Simulation summary

Pt$_2$AuZn$_7$ (P3m1), (11$\bar{2}$0) facet, 8.5 Å film by hybrid DFT (HSE06) => work function 4.5 eV